First-principles data

- TiSi₂(111) [Fddd]/monoclinic ZrO₂(111̄) stack: r2SCAN+rVV10 with HSE06 band edges (remark: this method failed a lab check: a barrier's change between two metals on one substrate) electron barrier height 0.99 eV, hole barrier height 4.21 eV